Relaxed structures from a DFT study of these cases:
- Si on As's site with added H near the interface of Al2O3 on As-terminated In0.5Ga0.5As(001)
- Si on As's site near the interface of Al2O3 on As-terminated In0.5Ga0.5As(001)

They can include metastable forms and reference structures, such as a clean host or a free molecule. Learned potentials proposed many of the starting structures, and made any amorphous part.

A periodic cell (Al58As55Ga24H4In24O81Si, net moment 1 μB), relaxed in HSE06:
247
Lattice="11.849 0 0 0 11.7451 0 -0.5169 -0.4714 31.2563" pbc="T T T"
As 0.926 0.741 0.219
As 7.946 2.08 0.235
As 4.147 4.722 0.196
As 8.114 7.747 0.266
As 10.647 4.835 0.391
H 5.248 5.753 0.395
As 0.656 6.499 0.479
As 3.459 9.352 0.642
As 9.59 9.696 0.646
In 11.803 2.761 1.558
In 5.791 8.732 1.55
Ga 2.651 11.483 1.602
Ga 8.517 0.009 1.742
In 5.711 2.948 1.667
Ga 2.616 5.721 1.882
Ga 9.002 5.938 1.855
In 11.69 8.61 1.869
As 4.108 1.315 3.012
As 10.082 1.395 3.102
As 7.375 4.418 3.1
As 4.179 7.198 3.166
As 7.242 10.183 3.207
As 1.407 4.127 3.288
As 1.384 10.139 3.291
As 10.138 7.291 3.505
Ga 8.682 2.839 4.573
In 5.649 11.672 4.642
Ga 2.839 2.735 4.674
In 5.71 5.727 4.683
Ga 2.798 8.644 4.669
In 11.581 11.626 4.661
In 11.713 5.651 4.774
Ga 8.646 8.758 4.764
As 1.408 1.301 6.124
As 7.31 1.374 6.076
As 4.12 10.158 6.138
As 4.168 4.214 6.16
As 10.018 4.237 6.155
As 1.443 7.191 6.165
As 7.275 7.231 6.157
As 10.037 10.191 6.199
Ga 8.659 -0.074 7.604
In 11.662 2.785 7.601
Ga 2.786 5.711 7.608
Ga 8.663 5.755 7.612
In 5.706 8.706 7.646
In 11.657 8.664 7.617
Ga 2.752 11.595 7.629
In 5.758 2.783 7.654
As 4.14 1.309 9.098
As 10.057 1.337 9.071
As 1.397 4.271 9.065
As 7.319 4.294 9.107
As 4.132 7.178 9.073
As 10.043 7.207 9.083
As 1.396 10.129 9.099
As 7.323 10.188 9.075
Ga 2.77 2.813 10.542
In 5.747 -0.127 10.609
In 11.643 -0.13 10.56
Ga 8.714 2.823 10.551
In 5.687 5.737 10.605
In 11.614 5.707 10.561
Ga 2.76 8.625 10.554
Ga 8.678 8.714 10.557
As 1.372 1.383 11.99
As 7.347 1.399 12.024
As 1.364 7.165 12.012
As 7.308 7.23 11.999
As 4.182 10.047 11.991
As 10.076 10.154 12.038
As 4.123 4.221 12.067
As 10.074 4.22 12.058
Ga 2.792 -0.15 13.308
Ga 8.753 -0.022 13.491
Ga 2.676 5.664 13.511
Ga 8.594 5.689 13.451
In -0.201 8.654 13.532
In -0.183 2.788 13.614
In 5.824 2.881 13.628
In 5.743 8.628 13.602
As 4.144 1.245 14.777
As 1.452 10.226 14.811
As 9.97 7.134 14.864
As 7.403 10.257 14.889
Si 7.332 4.405 15.048
As 4.026 7.1 14.957
As 10.132 1.314 15.144
As 1.375 4.24 15.155
Ga 8.773 8.766 16.318
Ga 2.862 8.851 16.302
In 5.624 -0.193 16.372
Ga 2.788 2.508 16.415
Ga 8.66 2.947 16.434
In 5.598 5.679 16.543
In 11.501 5.779 16.497
In -0.088 -0.247 16.607
As 0.74 7.975 17.492
As 6.565 7.97 17.514
H 8.436 0.281 17.733
As 2.134 0.55 17.783
As 7.346 1.333 17.76
As 4.561 3.493 17.776
As 10.643 9.464 17.912
As 4.687 9.609 17.868
As 9.994 4.492 18.264
H 1.065 7.688 18.944
Al 3.01 3.956 19.451
O 9.609 -0.236 19.75
O 1.415 4.668 19.766
O 6.892 5.907 19.836
Al -0.159 3.751 19.875
Al 6.924 7.849 19.907
O 0.004 1.961 19.965
Al 8.649 5.718 19.977
Al 1.573 1.048 20.084
Al 7.477 1.739 20.182
O 6.946 9.621 20.195
O 4.526 0.361 20.316
O 8.783 7.494 20.402
Al 10.408 1.055 20.504
O 9.14 2.336 20.528
Al 8.335 10.677 20.519
O 3.831 5.167 20.569
Al 5.631 10.829 20.62
Al 4.514 1.981 20.731
O 2.744 2.498 20.674
O 6.119 2.798 20.704
Al 5.485 5.753 20.878
O 7.13 0.17 20.953
Al 2.142 5.842 21.053
O 5.458 7.518 21.091
O 1.129 -0.126 21.282
O 2.64 7.523 21.413
O 11.162 3.854 21.607
O 8.758 4.963 21.607
O 0.401 6.383 21.612
Al 9.841 8.253 21.665
O -0.307 8.884 21.851
O 9.138 9.882 21.882
Al 9.343 3.325 22.019
Al 4.149 8.323 22.01
O 4.738 10.042 22.014
O 10.505 0.746 22.284
O 6.253 5.129 22.406
Al 1.086 7.85 22.393
Al 0.644 10.397 22.369
O 4.432 2.656 22.487
Al 6.19 3.326 22.456
O 2.004 4.759 22.506
Al 0.207 4.98 22.638
O 7.805 2.556 22.653
Al 2.725 3.185 22.707
Al 7.933 5.894 22.919
O 9.271 7.173 22.988
O 1.928 9.398 23.034
Al 9.737 10.86 23.222
Al 11.425 1.855 23.326
O 1.253 2.425 23.298
Al 4.798 10.981 23.577
O 10.109 3 23.678
O 4.107 7.728 23.717
O 5.9 0.746 23.759
O 11.409 10.729 23.823
O 8.473 0.024 24.02
Al 7.478 1.485 24.018
O 3.545 0.516 24.114
O 1.243 7.295 24.092
O 7.088 7.04 24.245
O 6.125 3.154 24.313
O -0.393 5.169 24.323
Al 4.644 1.944 24.427
O 8.326 4.857 24.384
O 6.13 10.004 24.369
O 9.044 9.438 24.525
O 3.233 3.292 24.603
Al 8.803 7.717 24.624
Al 2.583 8.57 24.556
Al 5.39 7.183 24.784
O 3.767 9.971 24.848
Al 9.967 4.29 24.896
O -0.011 1.401 24.999
Al 7.709 10.448 24.953
Al 6.681 4.643 25.09
Al 1.545 2.39 25.193
O 5.108 5.478 25.257
Al 0.827 6.083 25.324
Al -0.119 -0.279 25.394
Al 3.028 -0.295 25.666
O 7.907 1.671 25.808
Al 3.598 4.607 25.795
O 2.484 5.9 25.943
O 1.362 10.743 25.938
O 9.582 6.985 25.958
Al 5.318 9.845 25.987
O 1.005 3.682 26.229
O 2.468 1.302 26.275
O 4.947 1.975 26.255
O 5.328 8.088 26.316
O 2.232 8.436 26.313
O 9.87 3.456 26.447
O 10.34 0.053 26.485
Al 9.532 1.671 26.601
O 7.108 10.251 26.59
Al 6.561 2.345 26.746
O 6.821 4.107 26.741
O 0.308 6.701 26.915
O 4.417 11.107 26.875
Al 10.599 7.55 27.239
O 11.155 9.249 27.267
Al 1.146 9.553 27.338
O 3.517 3.853 27.443
Al 3.509 2.034 27.524
Al 2.162 6.986 27.468
Al 1.121 3.653 27.966
Al 5.215 7.617 28.049
Al 10.638 10.825 27.985
Al 9.7 3.711 28.299
Al 6.763 4.847 28.339
O 3.843 6.527 28.25
Al 7.694 10.022 28.251
O 9.383 1.937 28.37
O 6.906 2.029 28.412
O 6.596 6.581 28.429
O 8.4 8.47 28.387
O 0.477 11.12 28.379
O 1.863 2.126 28.61
Al 4.759 11.22 28.636
O 11.365 4.103 28.668
O 1.696 5.283 28.699
O 1.792 8.447 28.653
O 9.056 11.119 28.705
O 8.469 4.914 28.753
O 10.344 6.758 28.826
O 4.716 9.156 28.786
O 4.461 1.337 28.891
Al 3.623 4.888 28.962
O 6.554 11.179 29.004
Al 8.443 6.861 29.09
Al 8.003 0.81 29.191
O 5.432 4.097 29.209
O 2.992 11.039 29.192
Al 1.565 0.457 29.344
Al -0.074 5.734 29.317
Al 3.072 9.276 29.583
Al 5.678 2.354 29.681
H 9.478 9.442 30.471

A periodic cell (Al58As55Ga24H5In24O81Si, charge -2), relaxed in r2SCAN:
248
Lattice="11.849 0 0 0 11.7451 0 -0.5169 -0.4714 31.2563" pbc="T T T"
As 0.92 0.73 0.216
As 7.946 2.119 0.169
As 4.153 4.71 0.184
As 8.117 7.746 0.246
As 10.647 4.825 0.387
H 5.256 5.736 0.388
As 0.671 6.492 0.491
As 3.458 9.349 0.632
As 9.606 9.705 0.624
In 11.797 2.748 1.56
In 5.734 2.928 1.649
In 5.784 8.719 1.558
Ga 2.642 11.465 1.604
Ga 8.522 0.017 1.709
Ga 9.003 5.927 1.847
Ga 2.629 5.7 1.888
In 11.69 8.598 1.884
As 4.115 1.294 2.997
As 10.076 1.376 3.1
As 7.385 4.403 3.102
As 4.185 7.174 3.178
As 7.263 10.173 3.192
As 1.425 4.1 3.288
As 1.39 10.122 3.304
As 10.133 7.268 3.508
Ga 8.684 2.814 4.579
In 5.657 11.647 4.64
Ga 2.852 2.702 4.674
In 5.714 5.696 4.695
Ga 2.805 8.62 4.678
In 11.576 11.601 4.674
In 11.72 5.622 4.779
Ga 8.647 8.73 4.769
As 1.424 1.269 6.123
As 7.324 1.34 6.079
As 4.132 10.123 6.139
As 4.176 4.171 6.165
As 10.027 4.197 6.157
As 1.458 7.159 6.167
As 7.287 7.201 6.165
As 10.037 10.151 6.206
In 11.677 2.742 7.617
Ga 2.796 5.667 7.612
Ga 8.673 5.711 7.615
In 11.664 8.62 7.634
Ga 2.762 11.552 7.631
Ga 8.665 11.626 7.615
In 5.769 2.74 7.67
In 5.712 8.667 7.664
As 4.148 1.256 9.103
As 10.062 1.289 9.076
As 1.416 4.231 9.073
As 7.336 4.253 9.114
As 4.133 7.131 9.081
As 10.048 7.15 9.089
As 1.413 10.088 9.104
As 7.333 10.146 9.09
Ga 2.789 2.762 10.546
Ga 8.728 2.77 10.558
In 5.7 5.689 10.616
In 11.629 5.652 10.578
Ga 2.763 8.569 10.568
Ga 8.681 8.648 10.565
In 5.757 11.569 10.634
In 11.649 11.559 10.572
As 1.389 1.333 11.989
As 7.355 1.362 12.039
As 1.369 7.118 12.032
As 7.316 7.176 12.023
As 4.181 9.995 12.005
As 10.077 10.082 12.037
As 4.141 4.165 12.075
As 10.078 4.168 12.07
Ga 2.79 11.537 13.321
Ga 8.754 -0.102 13.471
Ga 2.699 5.607 13.509
Ga 8.602 5.618 13.475
In -0.161 2.731 13.625
In -0.208 8.582 13.557
In 5.743 8.569 13.63
In 5.853 2.848 13.657
As 4.139 1.209 14.774
As 1.432 10.184 14.817
As 9.948 7.074 14.901
As 7.417 10.198 14.9
As 4.03 7.025 14.99
As 10.142 1.217 15.109
Si 7.375 4.342 15.103
As 1.401 4.197 15.154
Ga 2.825 8.778 16.284
Ga 2.796 2.454 16.435
Ga 8.744 2.836 16.411
Ga 8.745 8.679 16.393
In 5.612 11.487 16.35
In 11.452 5.648 16.52
In 5.696 5.666 16.572
In -0.087 11.429 16.621
As 0.723 7.867 17.492
As 6.519 7.991 17.578
As 7.346 1.267 17.733
H 8.407 0.182 17.753
As 2.125 0.515 17.792
As 4.569 3.459 17.803
As 10.644 9.395 17.939
As 4.603 9.595 17.862
As 10.063 4.208 18.207
H 8.811 6.777 18.35
H 1.086 7.623 18.946
Al 3.015 3.979 19.431
O 1.421 4.683 19.748
Al 8.65 5.849 19.684
Al -0.103 3.685 19.826
O 6.849 5.914 19.826
O 9.628 11.433 19.799
O 0.057 1.901 19.968
Al 6.9 7.855 19.964
Al 1.629 1.01 20.096
Al 7.478 1.743 20.134
O 6.888 9.641 20.207
O 4.498 0.411 20.326
Al 10.421 1.052 20.413
O 9.149 2.304 20.474
Al 8.294 10.656 20.534
O 3.826 5.185 20.565
Al 5.59 10.86 20.602
Al 4.537 2.058 20.654
O 2.736 2.525 20.69
O 6.164 2.829 20.685
O 8.618 7.545 20.662
O 7.119 0.191 20.946
Al 5.483 5.763 20.88
Al 2.135 5.865 21.033
O 5.43 7.525 21.139
O 1.144 -0.149 21.3
O 8.849 4.956 21.402
O 2.611 7.546 21.417
O 11.229 3.783 21.585
O 0.385 6.381 21.6
Al 9.749 8.295 21.825
Al 9.368 3.334 21.943
O 11.485 8.88 21.898
Al 4.12 8.347 22.021
O 9.072 9.946 21.982
O 4.702 10.073 22.007
O 10.512 0.838 22.228
O 6.32 5.143 22.385
Al 1.047 7.845 22.399
Al 0.627 10.382 22.373
O 4.466 2.705 22.458
Al 6.233 3.332 22.45
O 2.019 4.785 22.492
O 7.844 2.538 22.63
Al 2.747 3.203 22.646
Al 0.219 4.967 22.609
Al 8.051 5.827 22.713
O 1.906 9.404 23.038
O 9.223 7.145 23.108
Al 9.785 11.132 23.051
Al 11.455 1.956 23.264
O 1.29 2.438 23.26
O 10.122 3.044 23.646
Al 4.803 11.02 23.561
O 5.917 0.787 23.745
O 4.067 7.751 23.734
O 11.352 10.764 23.782
Al 7.518 1.469 24.001
O 8.497 -0.031 24.053
O 3.558 0.563 24.101
O 1.217 7.321 24.106
O 8.373 4.848 24.229
O 6.144 3.237 24.305
O -0.367 5.175 24.292
O 6.121 10.018 24.35
Al 4.663 2.008 24.397
O 6.992 6.825 24.527
O 3.216 3.301 24.581
Al 2.557 8.602 24.558
Al 8.707 7.507 24.79
O 8.951 9.198 24.826
O 3.749 10.01 24.83
O -0.017 1.434 24.94
Al 9.964 4.352 24.873
Al 5.273 7.172 24.866
Al 6.688 4.859 24.973
Al 7.728 10.353 24.963
Al 1.552 2.41 25.157
Al -0.144 -0.244 25.346
O 4.994 5.467 25.263
Al 0.812 6.091 25.323
Al 3.007 -0.262 25.64
O 7.931 1.721 25.762
Al 3.54 4.598 25.793
O 1.332 10.762 25.895
O 2.462 5.925 25.957
O 9.599 6.705 26.036
Al 5.294 9.895 25.974
O 4.943 2.042 26.234
O 1.007 3.702 26.207
O 2.448 1.323 26.266
O 5.244 8.144 26.347
O 2.227 8.468 26.317
O 9.883 3.489 26.416
O 10.341 0.082 26.459
Al 9.545 1.707 26.564
Al 6.576 2.479 26.631
O 6.864 4.239 26.641
O 7.037 10.309 26.597
O 0.309 6.719 26.92
O 4.375 11.146 26.874
Al 10.584 7.521 27.24
O 11.13 9.235 27.24
Al 1.12 9.572 27.317
Al 3.51 2.044 27.506
O 3.461 3.861 27.455
Al 2.146 7.01 27.472
Al 10.612 10.823 27.941
Al 1.124 3.671 27.952
Al 5.188 7.666 28.072
Al 7.674 10.047 28.228
O 9.383 1.97 28.337
O 6.901 2.093 28.309
Al 9.695 3.751 28.252
Al 6.765 4.911 28.264
O 3.826 6.561 28.266
O 8.414 8.493 28.34
O 6.587 6.64 28.418
O 0.453 11.123 28.354
O 1.833 2.131 28.603
O 11.359 4.127 28.65
Al 4.745 11.253 28.634
O 8.463 4.951 28.732
O 1.688 5.305 28.708
O 1.769 8.479 28.654
O 9.037 11.147 28.663
O 4.699 9.205 28.812
O 4.461 1.371 28.88
O 10.353 6.786 28.862
Al 3.619 4.912 28.959
O 6.543 11.218 28.997
Al 7.987 0.859 29.116
O 5.434 4.148 29.142
Al 8.445 6.889 29.085
O 2.969 11.075 29.195
Al 1.53 0.471 29.329
Al -0.074 5.742 29.336
Al 5.701 2.405 29.61
Al 3.044 9.314 29.587
H 9.52 9.427 30.45

A periodic cell (Al58As55Ga24H5In24O81Si, charge -1, net moment 1 μB), relaxed in r2SCAN:
248
Lattice="11.849 0 0 0 11.7451 0 -0.5169 -0.4714 31.2563" pbc="T T T"
As 0.94 0.725 0.222
As 7.948 2.068 0.238
As 4.134 4.684 0.189
As 8.122 7.722 0.255
As 10.644 4.796 0.389
H 5.242 5.705 0.398
As 0.664 6.469 0.488
As 3.477 9.334 0.63
As 9.608 9.68 0.64
In 11.803 2.73 1.575
In 5.794 8.694 1.567
Ga 2.652 11.444 1.608
Ga 8.528 -0.018 1.748
In 5.721 2.913 1.686
Ga 2.622 5.681 1.898
Ga 9.007 5.905 1.851
In 11.695 8.576 1.888
As 4.112 1.271 3.013
As 10.088 1.354 3.115
As 7.389 4.389 3.11
As 4.186 7.154 3.179
As 7.264 10.144 3.214
As 1.423 4.085 3.302
As 1.397 10.102 3.302
As 10.141 7.245 3.51
Ga 8.691 2.798 4.583
Ga 2.853 2.687 4.683
In 5.716 5.683 4.7
Ga 2.812 8.605 4.678
In 5.662 11.632 4.651
In 11.59 11.581 4.679
In 11.723 5.609 4.791
Ga 8.662 8.708 4.776
As 1.43 1.253 6.129
As 7.33 1.328 6.083
As 4.133 10.111 6.143
As 4.181 4.156 6.169
As 10.027 4.185 6.163
As 1.466 7.149 6.17
As 7.298 7.181 6.165
As 10.049 10.135 6.21
In 11.68 2.73 7.61
Ga 2.805 5.658 7.608
Ga 8.672 5.694 7.621
In 11.677 8.611 7.638
In 5.732 8.662 7.647
Ga 2.767 11.542 7.635
Ga 8.676 11.615 7.609
In 5.775 2.728 7.672
As 4.151 1.249 9.107
As 10.068 1.278 9.072
As 1.415 4.225 9.062
As 7.344 4.229 9.129
As 4.167 7.117 9.059
As 10.043 7.151 9.084
As 1.423 10.08 9.113
As 7.334 10.149 9.084
Ga 2.785 2.762 10.531
Ga 2.815 8.565 10.53
Ga 8.732 2.736 10.566
In 11.612 5.637 10.553
In 5.713 5.68 10.614
Ga 8.684 8.66 10.551
In 5.764 11.568 10.635
In 11.654 11.561 10.57
As 1.408 7.1 11.943
As 1.396 1.339 11.987
As 7.329 7.183 12.011
As 4.204 9.986 12.01
As 10.058 10.106 12.036
As 7.358 1.338 12.073
As 4.141 4.154 12.067
As 10.073 4.152 12.065
Ga 2.821 -0.189 13.298
In -0.115 8.62 13.411
Ga 8.725 -0.132 13.541
Ga 2.681 5.602 13.459
Ga 8.621 5.636 13.451
In -0.176 2.717 13.621
In 5.775 8.561 13.637
In 5.859 2.856 13.653
As 10.153 7.035 14.739
As 4.191 1.176 14.785
As 1.389 10.254 14.762
As 3.971 7.055 14.925
As 7.47 10.099 15.012
As 1.431 4.148 15.144
Si 7.322 4.437 15.091
As 10.099 1.275 15.159
Ga 2.758 8.822 16.18
Ga 9.068 8.591 16.266
Ga 2.814 2.406 16.42
Ga 8.627 2.909 16.405
In 5.638 11.432 16.396
In 5.503 5.609 16.533
In 11.56 5.685 16.475
In -0.101 11.47 16.614
H 7.926 7.803 17.117
As 0.795 7.885 17.471
As 5.953 7.916 17.738
H 8.441 0.267 17.752
As 2.083 0.53 17.814
As 7.332 1.298 17.765
As 4.535 3.419 17.828
As 10.749 9.392 17.933
As 4.296 9.716 17.904
As 9.968 4.502 18.258
H 1.24 7.646 18.901
Al 2.974 3.995 19.434
O 9.629 -0.238 19.747
O 1.385 4.708 19.76
O 6.88 5.937 19.841
Al -0.189 3.783 19.864
O -0.005 1.992 19.976
Al 8.637 5.752 19.958
Al 6.867 7.889 19.95
Al 1.564 1.084 20.093
Al 7.481 1.766 20.17
O 6.915 9.675 20.171
O 4.546 0.424 20.32
O 8.745 7.54 20.391
Al 10.407 1.069 20.498
O 9.142 2.35 20.531
Al 8.333 10.699 20.509
Al 4.517 2.07 20.644
O 3.811 5.203 20.552
O 2.71 2.539 20.683
O 6.147 2.85 20.688
Al 5.641 10.9 20.665
Al 5.47 5.778 20.881
O 7.154 0.209 20.987
Al 2.123 5.881 21.044
O 5.466 7.539 21.173
O 1.139 -0.082 21.307
O 2.628 7.556 21.421
O 11.146 3.886 21.604
O 8.748 4.993 21.595
O 0.38 6.421 21.613
Al 9.836 8.279 21.649
O -0.313 8.925 21.85
O 9.114 9.899 21.883
Al 9.336 3.355 22.014
Al 4.132 8.359 22.03
O 4.728 10.081 22.022
O 10.499 0.755 22.283
Al 6.185 3.351 22.446
O 6.243 5.153 22.41
Al 1.071 7.883 22.399
Al 0.648 10.431 22.378
O 4.431 2.7 22.453
O 1.991 4.789 22.496
Al 0.192 5.01 22.631
O 7.804 2.588 22.659
Al 2.711 3.2 22.66
Al 7.922 5.925 22.908
O 9.281 7.194 22.979
O 1.93 9.428 23.043
Al 9.737 10.889 23.208
Al 11.418 1.872 23.325
O 1.244 2.448 23.289
Al 4.79 11.014 23.583
O 5.891 0.773 23.75
O 10.103 3.019 23.679
O 4.091 7.751 23.733
O 11.405 10.746 23.827
O 8.472 0.046 24.016
Al 7.474 1.505 24.012
O 3.53 0.547 24.112
O 1.227 7.328 24.101
O 7.09 7.082 24.231
O 6.112 3.176 24.307
O 11.445 5.192 24.318
Al 4.634 1.978 24.415
O 8.317 4.883 24.379
O 6.132 10.033 24.368
O 9.056 9.457 24.534
O 3.229 3.313 24.595
Al 8.811 7.736 24.619
Al 2.579 8.595 24.569
Al 5.393 7.207 24.78
Al 9.958 4.315 24.896
O 3.766 9.999 24.852
O -0.018 1.422 25.003
Al 7.716 10.466 24.956
Al 6.679 4.653 25.091
Al 1.544 2.417 25.182
O 5.114 5.502 25.261
Al 0.823 6.094 25.321
Al -0.125 -0.262 25.396
Al 3.02 -0.268 25.668
O 7.9 1.685 25.808
Al 3.602 4.628 25.787
O 2.486 5.922 25.936
O 1.359 10.758 25.935
O 9.578 6.984 25.955
Al 5.319 9.871 25.988
O 0.994 3.711 26.221
O 2.456 1.327 26.279
O 4.941 1.99 26.253
O 5.33 8.112 26.313
O 2.246 8.457 26.328
O 9.864 3.475 26.447
O 10.327 0.06 26.483
Al 9.53 1.685 26.595
O 7.111 10.273 26.594
O 6.823 4.114 26.741
Al 6.555 2.35 26.757
O 0.306 6.72 26.908
O 4.416 11.134 26.878
Al 10.595 7.561 27.239
O 11.152 9.261 27.266
Al 1.146 9.571 27.344
O 3.514 3.872 27.439
Al 3.508 2.052 27.526
Al 2.156 6.995 27.474
Al 1.116 3.671 27.961
Al 5.216 7.635 28.044
Al 10.632 10.837 27.988
O 3.845 6.542 28.249
Al 9.701 3.72 28.303
Al 6.764 4.862 28.336
Al 7.695 10.031 28.256
O 9.384 1.945 28.368
O 6.901 2.04 28.424
O 6.599 6.597 28.414
O 8.41 8.477 28.372
O 0.473 11.143 28.372
O 1.856 2.146 28.613
Al 4.755 11.235 28.643
O 11.365 4.118 28.667
O 1.695 5.308 28.69
O 1.778 8.457 28.664
O 9.054 11.127 28.716
O 8.471 4.926 28.752
O 10.35 6.769 28.832
O 4.711 9.173 28.778
O 4.457 1.354 28.895
Al 3.627 4.902 28.966
O 6.55 11.186 29.008
Al 8.448 6.87 29.093
Al 8.003 0.821 29.202
O 5.431 4.115 29.205
O 2.983 11.049 29.187
Al 1.56 0.473 29.349
Al -0.072 5.745 29.334
Al 3.068 9.285 29.586
Al 5.672 2.372 29.701
H 9.521 9.413 30.468

A periodic cell (Al58As55Ga24H5In24O81Si, charge -1, net moment 1 μB), relaxed in r2SCAN:
248
Lattice="11.849 0 0 0 11.7451 0 -0.5169 -0.4714 31.2563" pbc="T T T"
As 4.045 4.74 0.149
As 0.969 0.671 0.258
As 8.172 7.669 0.286
As 8.42 1.823 0.398
As 10.651 4.733 0.418
H 5.252 5.628 0.396
As 0.65 6.428 0.511
As 3.538 9.341 0.629
As 9.701 9.586 0.663
In 5.952 2.724 1.327
In 11.805 2.666 1.602
In 5.86 8.683 1.554
Ga 2.741 11.457 1.625
Ga 8.739 11.612 1.823
Ga 2.64 5.706 1.888
Ga 9.031 5.834 1.889
In 11.767 8.535 1.913
As 4.253 1.307 2.928
As 7.398 4.262 3.02
As 4.242 7.149 3.174
As 7.34 10.104 3.232
As 10.216 1.283 3.253
As 1.472 4.067 3.282
As 1.477 10.078 3.307
As 10.183 7.206 3.52
Ga 2.957 2.683 4.612
Ga 8.74 2.771 4.567
In 5.792 5.621 4.614
In 5.718 11.632 4.598
Ga 2.885 8.594 4.676
In -0.07 5.577 4.778
Ga 8.707 8.673 4.779
In 11.725 11.535 4.762
As 1.55 1.266 6.137
As 7.373 1.308 6.079
As 4.242 4.159 6.139
As 7.328 7.14 6.143
As 4.201 10.12 6.134
As 10.064 4.177 6.16
As 1.514 7.136 6.158
As 10.097 10.105 6.222
In -0.116 2.719 7.568
In 5.819 2.725 7.635
Ga 2.862 5.651 7.572
Ga 8.72 5.699 7.598
In -0.122 8.592 7.622
In 5.777 8.644 7.617
Ga 2.85 11.548 7.633
Ga 8.723 11.605 7.589
As 1.47 4.219 9.034
As 4.21 1.266 9.118
As 10.109 1.285 9.056
As 7.374 4.244 9.103
As 4.181 7.133 9.056
As 10.084 7.155 9.085
As 1.466 10.086 9.093
As 7.375 10.139 9.073
Ga 2.818 2.767 10.514
Ga 8.766 2.766 10.514
In -0.159 5.652 10.5
Ga 2.819 8.576 10.526
Ga 8.731 8.674 10.535
In -0.152 11.565 10.533
In 5.742 5.696 10.572
In 5.818 11.575 10.611
As 1.422 1.345 11.976
As 7.385 1.395 12.045
As 4.14 4.209 12.048
As 10.15 4.166 12.002
As 1.389 7.138 11.982
As 7.361 7.189 11.989
As 4.223 10.009 11.987
As 10.102 10.135 12.032
Ga 2.825 -0.192 13.283
Ga 8.715 5.644 13.351
Ga 8.79 -0.046 13.471
Ga 2.669 5.626 13.456
In -0.161 8.626 13.487
In -0.149 2.734 13.586
In 5.803 2.865 13.598
In 5.814 8.608 13.576
As 4.147 1.222 14.771
As 9.999 7.105 14.835
As 1.433 10.241 14.791
Si 7.506 4.293 14.926
As 3.978 7.137 14.881
As 7.435 10.252 14.897
As 1.382 4.221 15.132
As 10.151 1.293 15.154
H 6.896 5.38 15.819
Ga 8.828 8.75 16.276
Ga 2.843 8.879 16.254
In 5.641 -0.203 16.363
Ga 2.763 2.488 16.375
Ga 8.732 2.903 16.461
In 11.518 5.761 16.483
In -0.078 11.477 16.6
In 5.173 5.862 16.795
As 0.764 7.953 17.493
As 6.545 8 17.533
As 4.542 3.508 17.735
H 8.406 0.274 17.788
As 2.118 0.565 17.789
As 7.338 1.35 17.778
As 10.649 9.434 17.924
As 4.64 9.632 17.871
As 9.98 4.519 18.273
H 1.101 7.674 18.946
Al 3.003 3.959 19.445
O 9.618 -0.225 19.761
O 1.406 4.683 19.755
O 6.875 5.917 19.838
Al -0.175 3.778 19.877
Al 6.91 7.87 19.921
O -0.014 1.99 19.967
Al 8.633 5.733 19.996
Al 1.558 1.077 20.073
Al 7.446 1.766 20.202
O 6.939 9.643 20.199
O 4.52 0.371 20.339
O 8.762 7.514 20.415
Al 10.393 1.083 20.514
O 9.112 2.359 20.543
O 3.817 5.189 20.546
Al 8.333 10.697 20.528
O 2.747 2.503 20.597
Al 5.631 10.847 20.649
O 6.073 2.808 20.727
Al 4.475 1.974 20.809
Al 5.468 5.773 20.886
O 7.128 0.192 20.973
Al 2.124 5.87 21.033
O 5.445 7.541 21.094
O 1.125 -0.084 21.291
O 2.629 7.549 21.399
O 11.139 3.885 21.608
O 8.73 4.989 21.633
O 0.377 6.42 21.583
Al 9.833 8.278 21.675
O -0.317 8.925 21.839
O 9.117 9.905 21.901
Al 9.315 3.347 22.04
Al 4.135 8.346 22.019
O 4.732 10.06 22.032
O 10.489 0.783 22.294
O 6.219 5.155 22.413
Al 1.073 7.888 22.373
Al 0.631 10.437 22.379
O 4.381 2.702 22.512
Al 6.16 3.357 22.479
O 1.981 4.814 22.508
Al 0.17 5.031 22.63
O 7.777 2.584 22.678
Al 2.712 3.272 22.831
Al 7.902 5.93 22.95
O 9.28 7.196 23.004
O 1.923 9.431 23.026
Al 9.707 10.892 23.247
Al 11.401 1.892 23.345
O 1.23 2.48 23.326
Al 4.778 11.01 23.595
O 10.082 3.036 23.696
O 4.089 7.736 23.72
O 5.868 0.783 23.763
O 11.387 10.75 23.828
O 8.459 0.086 24.05
O 3.519 0.553 24.133
Al 7.435 1.535 24.072
O 1.22 7.328 24.068
O 7.073 7.12 24.203
O 6.096 3.17 24.325
O 11.416 5.212 24.31
O 8.281 4.886 24.42
O 6.123 10.056 24.386
Al 4.627 1.967 24.489
O 9.032 9.491 24.538
O 3.221 3.34 24.649
Al 8.782 7.768 24.628
Al 2.565 8.595 24.563
Al 5.387 7.201 24.785
O 3.748 9.996 24.848
Al 9.94 4.328 24.924
O -0.04 1.416 25.008
Al 7.697 10.503 24.994
Al 1.49 2.416 25.231
Al 6.67 4.605 25.17
O 5.125 5.498 25.299
Al 0.799 6.118 25.305
Al -0.157 -0.264 25.411
Al 2.999 -0.27 25.681
Al 3.59 4.659 25.843
O 7.822 1.662 25.894
O 2.457 5.937 25.918
O 1.337 10.772 25.938
O 9.525 7.009 25.968
Al 5.303 9.873 26.003
O 0.934 3.724 26.229
O 2.437 1.335 26.285
O 4.925 2.021 26.311
O 5.317 8.114 26.304
O 2.211 8.47 26.317
O 10.291 0.071 26.487
O 9.824 3.472 26.461
Al 9.478 1.685 26.635
O 7.084 10.274 26.619
O 6.811 4.076 26.812
Al 6.52 2.318 26.93
O 0.267 6.756 26.863
O 4.401 11.148 26.871
Al 10.566 7.576 27.24
O 11.121 9.278 27.256
Al 1.116 9.588 27.35
O 3.427 3.895 27.473
Al 2.106 7.01 27.473
Al 3.441 2.076 27.559
Al 1.083 3.707 27.971
Al 5.191 7.645 28.039
Al 10.595 10.843 27.997
O 3.805 6.572 28.212
Al 9.665 3.727 28.338
Al 7.66 10.048 28.29
O 9.328 1.96 28.388
Al 6.732 4.879 28.385
O 6.573 6.614 28.421
O 8.378 8.494 28.401
O 0.436 11.158 28.37
O 6.842 2.088 28.632
O 1.795 2.158 28.614
Al 4.721 11.256 28.646
O 11.33 4.134 28.681
O 1.628 5.376 28.664
O 1.745 8.474 28.661
O 9.024 11.134 28.717
O 8.445 4.945 28.783
O 10.332 6.786 28.832
O 4.688 9.19 28.754
O 4.398 1.367 28.89
Al 3.573 4.97 29.001
O 6.511 11.212 29.028
Al 8.428 6.885 29.116
O 5.346 4.18 29.191
O 2.945 11.05 29.165
Al 7.99 0.818 29.304
Al 1.523 0.476 29.364
Al -0.112 5.755 29.373
Al 3.049 9.29 29.58
Al 5.485 2.457 29.804
H 9.568 9.384 30.489
